First-principles data

Formula; Space group; Functional; Mean distance from the Sc site to its 5 nearest neighbours [Å]
ScSbSeTe2; #8; PBE+D3(BJ); 2.912
ScMnSe3; #12; rev-vdW-DF2; 2.787
Sc2Sb2SeTe5; #8; PBE+D3(BJ); 2.922